DFT results

We ran r²SCAN on TiNb2 (Cmcm, no. 63) and found that its magnetic moment per atom is 0.23 μ_B/atom.

When NH3 (P63/mmc, no. 194) is calculated with r2SCAN+rVV10, the magnetic moment per atom is 0.00 μ_B/atom.

When RbInSBr2 (Cmce, no. 64) is calculated with r2SCAN+rVV10, the magnetic moment per atom is 0.00 μ_B/atom.

When LaDyOSe2 (P4/nmm, no. 129) is calculated with r²SCAN (remark: 4f moments left out), the magnetic moment per atom is 0.00 μ_B/atom.

When CePdBi (F-43m) is calculated with r2SCAN+rVV10 (remark: the magnetic order is undecided), the magnetic moment per atom is 0.00 μ_B/atom.

We ran r²SCAN on NaCu2S2 (R-3m) and found that its magnetic moment per atom is 0.00 μ_B/atom.

When Li2PtP2 (P21/c, no. 14) is calculated with r²SCAN, the magnetic moment per atom is 0.00 μ_B/atom.

We ran r2SCAN+rVV10 on CsSnSb (Pnma, no. 62) and found that its magnetic moment per atom is 0.00 μ_B/atom.

We ran r²SCAN on Hf6NiSb2 (P-62m, no. 189) and found that its magnetic moment per atom is 0.00 μ_B/atom.

When Rb2BrCl5 (R-3m, no. 166) is calculated with r2SCAN+rVV10, the magnetic moment per atom is 0.00 μ_B/atom.

We ran optB86b-vdW on SrMgH4 (Cmc21, no. 36) and found that its magnetic moment per atom is 0.00 μ_B/atom.

When Cd2AlCl5 (I222, no. 23) is calculated with r2SCAN+rVV10, the magnetic moment per atom is 0.00 μ_B/atom.

When PmTaO4 (P2/c, no. 13) is calculated with r²SCAN (remark: 4f moments left out), the magnetic moment per atom is 0.00 μ_B/atom.

When PbBiO2Br (P4mm, no. 99) is calculated with r²SCAN, the magnetic moment per atom is 0.00 μ_B/atom.

We ran r²SCAN on Y2AlSi3 (P-6m2, no. 187) and found that its magnetic moment per atom is 0.00 μ_B/atom.

We ran r2SCAN+rVV10 on CoScTe (F-43m, no. 216) and found that its magnetic moment per atom is 0.00 μ_B/atom.

When YSiBr (P-3m1, no. 164) is calculated with r2SCAN+rVV10, the magnetic moment per atom is 0.00 μ_B/atom.

We ran r²SCAN on Mg2NbBO6 (Pnma, no. 62) and found that its magnetic moment per atom is 0.00 μ_B/atom.

When La2RuON2 (Imm2) is calculated with GGA-PBE, the magnetic moment per atom is 0.00 μ_B/atom.

We ran r²SCAN on LiBF4 (I41/amd, no. 141) and found that its magnetic moment per atom is 0.00 μ_B/atom.

When Mg2InTe2I3 (P3m1, no. 156) is calculated with r2SCAN+rVV10, the magnetic moment per atom is 0.00 μ_B/atom.

When OsSiTe (P2/m, no. 10) is calculated with r²SCAN, the magnetic moment per atom is 0.00 μ_B/atom.

When BNTe (P321, no. 150) is calculated with r²SCAN, the magnetic moment per atom is 0.00 μ_B/atom.

When Cs2S2O8 (C2/m) is calculated with r2SCAN+rVV10, the magnetic moment per atom is 0.00 μ_B/atom.

We ran GGA-PBEsol on CaLuPd2 (Fm-3m, no. 225) and found that its magnetic moment per atom is 0.00 μ_B/atom.

We ran r2SCAN+rVV10 on NaRaF3 (R-3c, no. 167) and found that its magnetic moment per atom is 0.00 μ_B/atom.

We ran r²SCAN on HgZrF6 (R-3, no. 148) and found that its magnetic moment per atom is 0.00 μ_B/atom.

When BaAuGe (Fmm2, no. 42) is calculated with r²SCAN, the magnetic moment per atom is 0.00 μ_B/atom.

When LuYAu2 (Fm-3m, no. 225) is calculated with r²SCAN, the magnetic moment per atom is 0.00 μ_B/atom.

We ran r2SCAN+rVV10 on K2Mo3O10 (C2/c, no. 15) and found that its magnetic moment per atom is 0.00 μ_B/atom.

We ran r²SCAN on HgNbO3 (P21/c, no. 14) and found that its magnetic moment per atom is 0.00 μ_B/atom.

We ran r²SCAN on TiGeSb (P4/nmm, no. 129) and found that its magnetic moment per atom is 0.00 μ_B/atom.